r2SCAN meta-GGA predicts that I bound to the Si vacancy in orthorhombic TiSi (Pnma) (I adjacent to 7 Ti and 3 Si) has a shortest I-Ti distance of 2.60 Å, a shortest I-Si distance of 2.72 Å and a distance of I from the nearest ideal Si site (a vacated one) of 0.17 Å.